Computed values

At the r2SCAN level, ZrSiP2 in Pm, #6 shows an elastic constant (C11) of 195 GPa, an elastic constant (C12) of 77.8 GPa, an elastic constant (C13) of 64.9 GPa, an elastic constant (C22) of 249 GPa, an elastic constant (C23) of 59.8 GPa and an elastic constant (C33) of 239 GPa.
At the r2SCAN level, MgAu5 in C2/m, #12 shows an elastic constant (C46) of -8.6 GPa.
According to r2SCAN, Ti2PtP2 in P63/mmc has an elastic constant (C11) of 260 GPa, an elastic constant (C12) of 229 GPa, an elastic constant (C13) of 97.4 GPa, an elastic constant (C33) of 175 GPa and an elastic constant (C44) of 61.1 GPa.
According to r2SCAN, CaGa2Se2S2 in Cccm, #66 has an elastic constant (C44) of 3.1 GPa, an elastic constant (C55) of 17.6 GPa and an elastic constant (C66) of 27.9 GPa.
At the r2SCAN level, Ni2CoSe4 in C2/m, #12 shows an elastic constant (C44) of 37.3 GPa, an elastic constant (C55) of 41.2 GPa, an elastic constant (C66) of 39.0 GPa, an elastic constant (C15) of -5.0 GPa, an elastic constant (C25) of 11.5 GPa and an elastic constant (C35) of -1.9 GPa.
At the r2SCAN level, Sr2NiRuGa6 in C2/m, #12 shows an elastic constant (C11) of 120 GPa, an elastic constant (C12) of 50.2 GPa, an elastic constant (C13) of 62.2 GPa, an elastic constant (C22) of 113 GPa, an elastic constant (C23) of 67.9 GPa and an elastic constant (C33) of 133 GPa.
According to r2SCAN, La4PtAu in P2_1/m, #11 has an elastic constant (C44) of 21.2 GPa, an elastic constant (C55) of 22.9 GPa, an elastic constant (C66) of 10.1 GPa, an elastic constant (C15) of -12.3 GPa, an elastic constant (C25) of -0.2 GPa and an elastic constant (C35) of 0.1 GPa.
According to r2SCAN, Ba2SiO4 in P2_1/m, #11 has an elastic constant (C46) of -4.0 GPa.